Simulation summary

| formula | system | theory | remark | a-axis soft-mode frequency [cm⁻¹] | frequency of the soft mode polarized along b [cm⁻¹] | polar soft-mode frequency ωSM along c [cm⁻¹] | proportion of the ionic dielectric response along a arising from the soft phonon | ratio of the soft-mode dielectric strength to the ionic permittivity along b | relative contribution of the soft mode to the lattice dielectric constant along c |
|---|---|---|---|---|---|---|---|---|---|
| Si-substituted anatase TiO2 (4 Si on Ti sites per 8 formula units) | one quasi-random cell, stress-free, space group P2221, the ideal anatase cell's axes a ≤ b | r2SCAN+rVV10 | this method missed its lab check | 336 | 336 | 267 | 0.12 | 0.12 | 0.13 |
| rutile TiO2 with 1 Al for Ti and 1 F for O in 8 formula units | lowest arrangement found, (101) film clamped to the lattice of RuO2, space group P1, the ideal rutile cell's axes | LDA | the same calculation in r2SCAN+rVV10 missed its lab check; for one orientation of the dopants; r2SCAN+rVV10 missed a lab check of how strain shifts anatase's soft mode; undoped rutile TiO2 comes out much too soft | 68 | 68 | 128 | 0.19 | 0.15 | 0.52 |
| anatase TiO2 supercell of 12 formula units with 2 Ti replaced by Gd and 1 O vacancy | lowest arrangement found, stress-free, space group P1, the ideal anatase cell's axes a ≤ b | PBEsol | the same calculation in r2SCAN+rVV10 missed its lab check; the anatase cell is partly reconstructed; the cell is polar, so this may be a frozen ferroelectric's response | 187 | 123 | 296 | 0.07 | 0.12 | 0.10 |
| perovskite LaAlO3 | (001) film at +1% biaxial strain, space group Imma, pseudocubic axes a ≤ b | PBEsol | the same calculation in r2SCAN+rVV10 missed its lab check; r2SCAN+rVV10 missed a lab check of how strain shifts anatase's soft mode | 155 | 155 | 172 | 0.47 | 0.47 | 0.79 |
| rutile TiO2 with 2 In for Ti and 2 Ta for Ti in 8 formula units | lowest arrangement found, stress-free, space group Ima2, the ideal rutile cell's axes a ≤ b | PBEsol | the same calculation in r2SCAN+rVV10 missed its lab check; undoped rutile TiO2 comes out much too soft | 97 | 97 | 61 | 0.51 | 0.51 | 0.11 |
| rutile-phase TiO2 containing 1 Al and 1 Ta in place of Ti atoms per 8 formula units | lowest arrangement found, (101) film clamped to the lattice of RuO2, space group P1, the ideal rutile cell's axes | r2SCAN+rVV10 | this method missed its lab check; for one orientation of the dopants; r2SCAN+rVV10 missed a lab check of how strain shifts anatase's soft mode; undoped rutile TiO2 comes out much too soft | 111 | 120 | 225 | 0.20 | 0.37 | 0.48 |
| 8-formula-unit perovskite CaTiO3 cell containing 2 Sc in place of Ti and 1 vacant O site | lowest arrangement found, stress-free, space group P1, pseudocubic axes a ≤ b ≤ c | PBEsol | the same calculation in r2SCAN+rVV10 missed its lab check; the cell is polar, so this may be a frozen ferroelectric's response | 86 | 128 | 114 | 0.14 | 0.14 | 0.10 |
| rutile TiO2 with 1 Mg for Ti and 1 O vacancy in 12 formula units | lowest arrangement found, stress-free, space group Pm, the ideal rutile cell's axes a ≤ b | r2SCAN+rVV10 | this method missed its lab check; the cell is polar, so this may be a frozen ferroelectric's response; undoped rutile TiO2 comes out much too soft | 80 | 80 | 42 | 0.12 | 0.12 | 0.35 |
| perovskite-phase SrTiO3 with Hf occupying 1 of the Ti sites in 4 formula units | (001) film at -2% biaxial strain, space group P4, pseudocubic axes a ≤ b | r2SCAN+rVV10 | this method missed its lab check; for one orientation of the dopants; the cell is polar, so this may be a frozen ferroelectric's response; r2SCAN+rVV10 missed a lab check of how strain shifts anatase's soft mode; omits the quantum motion that keeps real SrTiO3 non-polar | 125 | 125 | 175 | 0.40 | 0.40 | 0.33 |
| a (101) superlattice of rutile TiO2 and SiO2 | 1 and 3 cation planes in turn, stress-free, space group P21, the ideal rutile cell's axes | PBEsol | the same calculation in r2SCAN+rVV10 missed its lab check; functionals disagree on how polar it is; the cell is polar, so this may be a frozen ferroelectric's response; undoped rutile TiO2 comes out much too soft | 104 | 97 | 104 | 0.64 | 0.71 | 0.20 |
| rock-salt polymorph of MgO | (111) film at 0% biaxial strain, space group Fm-3m, pseudocubic axes a ≤ b ≤ c | LDA | the same calculation in r2SCAN+rVV10 missed its lab check; r2SCAN+rVV10 missed a lab check of how strain shifts anatase's soft mode | 414 | 414 | 414 | 0.33 | 0.33 | 0.33 |
| Ruddlesden-Popper Ca2ZrO4 | (001) film at -2% biaxial strain, space group Pbca, the ideal Ruddlesden-Popper cell's axes a ≤ b | PBEsol | the same calculation in r2SCAN+rVV10 missed its lab check; r2SCAN+rVV10 missed a lab check of how strain shifts anatase's soft mode | 84 | 84 | 202 | 0.20 | 0.20 | 0.39 |
| Ruddlesden-Popper Sr4Ti3O10 supercell (2 f.u.) in which Zr replaces 1 of the Ti atoms | stress-free, space group C2/m, the ideal Ruddlesden-Popper cell's axes a ≤ b | LDA | the same calculation in r2SCAN+rVV10 missed its lab check | 99 | 96 | 136 | 0.19 | 0.19 | 0.23 |
| Zr-substituted anatase TiO2 (1 Zr on Ti sites per 8 formula units) | (001) film at -2% biaxial strain, space group P2, the ideal anatase cell's axes a ≤ b | LDA | the same calculation in r2SCAN+rVV10 missed its lab check; its symmetry isn't settled; r2SCAN+rVV10 missed a lab check of how strain shifts anatase's soft mode | 259 | 259 | 301 | 0.17 | 0.17 | 0.33 |
| rutile-phase TiO2 | stress-free, space group I212121, the ideal rutile cell's axes a ≤ b | PBEsol | the same calculation in r2SCAN+rVV10 missed its lab check; its symmetry isn't settled; undoped rutile TiO2 comes out much too soft | 105 | 105 | 75 | 0.49 | 0.49 | 1 |
| rutile TiO2 with 1 Sr_Ti and 2 H_i per 8-f.u. cell | lowest arrangement found, stress-free, space group Cm, the ideal rutile cell's axes a ≤ b | r2SCAN+rVV10 | this method missed its lab check; the rutile cell is partly reconstructed; functionals disagree on how polar it is; undoped rutile TiO2 comes out much too soft | 48 | 48 | 160 | 0.24 | 0.15 | 0.11 |
| Al-doped rutile TiO2 with 2 Al replacing Ti and 1 O vacancy per 16 formula units | lowest arrangement found, (001) film at -2% biaxial strain, space group Fmm2, the ideal rutile cell's axes a ≤ b | LDA | the same calculation in r2SCAN+rVV10 missed its lab check; the rutile cell can't hold a distortion that may lower it; functionals disagree on whether it's polar; the cell is polar, so this may be a frozen ferroelectric's response; r2SCAN+rVV10 missed a lab check of how strain shifts anatase's soft mode; undoped rutile TiO2 comes out much too soft | 90 | 90 | 63 | 0.24 | 0.24 | 0.14 |
| perovskite-phase SrTiO3 with Zr occupying 6 of the Ti sites in 8 formula units | one quasi-random cell, stress-free, space group P21, pseudocubic axes a ≤ b ≤ c | PBEsol | the same calculation in r2SCAN+rVV10 missed its lab check; the cell is polar, so this may be a frozen ferroelectric's response; omits the quantum motion that keeps real SrTiO3 non-polar | 101 | 118 | 81 | 0.15 | 0.12 | 0.11 |
| superlattice built from repeated rutile TiO2/SnO2 (110) bilayers | 3 and 1 cation planes in turn, stress-free, space group P1, the ideal rutile cell's axes a ≤ b | LDA | the same calculation in r2SCAN+rVV10 missed its lab check; the rutile cell can't hold a distortion that may lower it; the cell is polar, so this may be a frozen ferroelectric's response; undoped rutile TiO2 comes out much too soft | 41 | 41 | 41 | 0.16 | 0.18 | 0.46 |
| rutile-phase TiO2 | (100) film strained 25% of the way to the lattice of SnO2, space group Pnn2, the ideal rutile cell's axes | r2SCAN+rVV10 | this method missed its lab check; functionals disagree on how polar it is; the cell is polar, so this may be a frozen ferroelectric's response; r2SCAN+rVV10 missed a lab check of how strain shifts anatase's soft mode; undoped rutile TiO2 comes out much too soft | 113 | 94 | 103 | 0.99 | 0.99 | 1 |
| perovskite-phase SrTiO3 with Ge occupying 1 of the Ti sites in 4 formula units | stress-free, space group P4/m, pseudocubic axes a ≤ b ≤ c | r2SCAN+rVV10 | this method missed its lab check; omits the quantum motion that keeps real SrTiO3 non-polar | 100 | 100 | 122 | 0.80 | 0.80 | 0.80 |
| Y-doped rutile TiO2 with 2 Y replacing Ti and 1 O vacancy per 8 formula units | lowest arrangement found, (110) film at 0% biaxial strain, space group Imm2, the ideal rutile cell's axes a ≤ b | PBEsol | the same calculation in r2SCAN+rVV10 missed its lab check; for one orientation of the dopants; r2SCAN+rVV10 missed a lab check of how strain shifts anatase's soft mode; undoped rutile TiO2 comes out much too soft | 244 | 244 | 120 | 0.32 | 0.32 | 0.27 |
| Ruddlesden-Popper Sr4Ti3O10 supercell (2 f.u.) in which Ca replaces 4 of the Sr atoms | lowest arrangement found, stress-free, space group Aea2, the ideal Ruddlesden-Popper cell's axes a ≤ b | LDA | the same calculation in r2SCAN+rVV10 missed its lab check; the Ruddlesden-Popper cell can't hold tilts that may lower it; the cell is polar, so this may be a frozen ferroelectric's response | 115 | 115 | 201 | 0.24 | 0.24 | 0.30 |
| Ruddlesden-Popper Sr4Ti3O10 with 1 Al for Ti and 1 Nb for Ti in 2 formula units | lowest arrangement found, stress-free, space group Cmmm, the ideal Ruddlesden-Popper cell's axes a ≤ b | r2SCAN+rVV10 | this method missed its lab check | 138 | 138 | 179 | 0.33 | 0.33 | 0.31 |